RPBE gives adsorbed Al cluster of size n = 5 on Ru(0001) (lowest form found, unreacted with the surface) (remark: the same calculation in r2SCAN+rVV10 missed its lab check) a −E_form per atom of the adsorbed cluster, relative to isolated adatoms (positive = stable) of 0.21 eV, an energy per atom relative to the bulk metal of -0.78 eV, a per-atom atomization energy of the supported cluster, to free atoms and the bare surface of 3.94 eV and a ΔE of fission into supported clusters of size 3 and 2 of 0.52 eV.

PBEsol + Boltzmann transport with a constant relaxation time gives MoAl5 (space group No. 182) (r2SCAN structure) (remark: the same calculation in r2SCAN missed its lab check on Hall coefficients for a constant mean free path; a component's sign depends on the scattering that is assumed) an ordinary low-field Hall coefficient RH for B ∥ a at 295 K (negative for electrons) of -3.72 ×10⁻¹⁰ m³/C, a normal Hall coefficient at 295 K in a weak magnetic field parallel to c (negative for n-type conduction) of -2.09 ×10⁻¹⁰ m³/C and an ordinary ⟨RH⟩ (295 K, B → 0, orientation average) of -3.18 ×10⁻¹⁰ m³/C.

hybrid DFT (HSE06) gives the point defect Sr_Ge in α-Ge (with the pure elements as reservoirs) (remark: an unsure finite-size correction; not checked against measurements) a defect formation enthalpy with the Fermi energy at midgap of 2.33 eV, a most stable charge state with the Fermi level at midgap of -2 e and a defect formation energy of the -2 charge state for EF at the valence band edge of 3.09 eV.

transition-state theory on r2SCAN+rVV10 predicts that the reaction HfI4 → HfI3* + I* on bare TiN(100) (1.16 nm² cell, gas at 10 Pa) (remark: this method missed its lab check on sticking probabilities) has an Arrhenius activation energy referenced to the adsorbed state at 250 °C of 1.03 eV, a log₁₀ of the Arrhenius prefactor for the surface reaction starting from the adsorbed state, in s⁻¹, at 250 °C of 12.8, a log10 of the rate constant from the adsorbed state in s⁻¹ at 250 °C of 2.9, a log kb (base 10, backward reaction, s⁻¹) at 250 °C of 11.8 and a log10 of the gross forward rate per site in s⁻¹ at 250 °C, not corrected for the reverse reaction of 2.9.